Calculated properties

Task: estimate the PBEsol result for FeB-type TiSi(100) (t_film = 13.1 Å) (remark: doubtful: it includes the strain energy of another functional's geometry).
Answer: surface energy 2.56 J/m²

Q: What does MACE-MPA-0+D3(BJ) (machine-learned potential) give for the (100) surface of ZnSnO3 in C2/m (19.0 Å film)?
A: The surface energy is 0.95 J/m².